DFT results

BaHgPb [C2/m, monoclinic], (001) plane strained biaxially by +4.5% / r²SCAN / energy relative to the unstrained cell 25.18 meV/atom / mean in-plane stress, positive in tension 2.524 GPa
MgCdZn2O4 [Amm2, orthorhombic], +1.6% strain along the [010] axis, no transverse cell relaxation / PET-OMat-S (machine-learned potential) / energy relative to the unstrained cell 1.579 meV/atom / uniaxial stress, positive in tension 2.224 GPa
SnSSe, atomically thin sheet, +1.5% equibiaxial in-plane strain / r2SCAN+D3(BJ) / energy relative to the unstrained cell 4.668 meV/atom / mean in-plane stress, positive in tension 1.317 N/m
Ge3Si [P3m1, trigonal], uniaxially strained by +3.6% along [11-20] / GFN1-xTB (tight binding) / energy relative to the unstrained cell 8.126 meV/atom / uniaxial stress, positive in tension 2.965 GPa
Ga3Al3N2P4 [Cm, monoclinic], (010)-plane biaxial strain: +1.6%, cell clamped out of plane / LDA (remark: doubtful) / energy relative to the unstrained cell 6.647 meV/atom
Ti4SeS7, atomically thin sheet, uniaxially strained by +0.75% along a shortest lattice vector / MACE-MPA-0 (machine-learned potential) / energy relative to the unstrained cell 0.481 meV/atom / uniaxial stress, positive in tension 0.597 N/m
LuGaO3 [P6_3/mmc, hexagonal], (0001) plane strained biaxially by +1% / PBEsol+D3(BJ) / energy relative to the unstrained cell 1.628 meV/atom / mean in-plane stress, positive in tension 2.181 GPa
NbW3S8 [Pmm2, orthorhombic], (010) plane strained biaxially by +0.5% / PBE+D3(BJ) / energy relative to the unstrained cell 0.711 meV/atom / mean in-plane stress, positive in tension 1.385 GPa
InGa4AlP6 [R3, rhombohedral], (0001) plane strained biaxially by +1% / PBEsol / energy relative to the unstrained cell 2.312 meV/atom / mean in-plane stress, positive in tension 1.764 GPa
ZnTe (zinc telluride) [P6_3mc, hexagonal], (0001)-plane biaxial strain: +2%, cell clamped out of plane / Stillinger-Weber (force field) / energy relative to the unstrained cell 8.422 meV/atom / mean in-plane stress, positive in tension 2.363 GPa
MnP-type NiSi [Pnma], +1% uniaxial strain along [010] / GFN1-xTB (tight binding) (remark: doubtful: it relaxed to a cell whose proportions differ from the given one's by over 8%) / energy relative to the unstrained cell 0.367 meV/atom / uniaxial stress, positive in tension 0.478 GPa
Na2TiO3 [C2/c, monoclinic], +1% strain along the [001] axis, no transverse cell relaxation / PET-OMAD-S (machine-learned potential) / energy relative to the unstrained cell 0.581 meV/atom / uniaxial stress, positive in tension 1.710 GPa
MnCoB2 [Pmn21], +0.5% uniaxial strain along [100] / PET-OMat-S (machine-learned potential) / energy relative to the unstrained cell 0.205 meV/atom / uniaxial stress, positive in tension 1.625 GPa
marcasite-type OsP2 [Pnnm], -2% uniaxial strain along [100] / r²SCAN / energy relative to the unstrained cell 6.967 meV/atom / uniaxial stress, positive in tension -7.492 GPa
ZrN [P63/mmc], +1% uniaxial strain along [0001], other dimensions held / SevenNet-l3i5 (machine-learned potential) / energy relative to the unstrained cell 1.738 meV/atom / uniaxial stress, positive in tension 4.499 GPa
CdZnSSe [P3m1, trigonal], (0001)-plane biaxial strain: -3%, cell clamped out of plane / PET-OMAD-S (machine-learned potential) / energy relative to the unstrained cell 17.88 meV/atom / mean in-plane stress, positive in tension -4.341 GPa